First-principles data

Formula & Space group & System & Theory & Remark & E_surf [J/m^2] \\
\hline
CaLaCuTe3 & #11 & (110) facet, 7.7 Å slab & LDA+U & doubtful: it includes the strain energy of another functional's geometry & 0.53 \\
TiTa2W8 & #12 & (100) facet, 15.6 Å slab & LDA & doubtful: it includes the strain energy of another functional's geometry & 3.83 \\
MoFe2Pt3 & #123 & (110) facet, 7.6 Å slab & EAM (force field) & - & 2.48 \\
Cd4SnSe5 & #139 & (100) facet, 4.0 Å slab & r2SCAN & - & 0.31 \\
Hf4NbZn5 & #123 & (101) facet, 6.5 Å slab & HSE06 & doubtful: it includes the strain energy of another functional's geometry & 1.98 \\
CaNb2O6 & #12 & (010) facet, 7.6 Å slab & HSE12s & doubtful: it includes the strain energy of another functional's geometry & 0.92 \\
YNbAsO & P4/nmm & (100) surface, 3.9 Å film & HISS & doubtful: it includes the strain energy of another functional's geometry & 1.43 \\
Pb2SnSTe2 & P3m1 & (11-20) surface, 8.8 Å film & r2SCAN+rVV10+SOC & - & 0.34 \\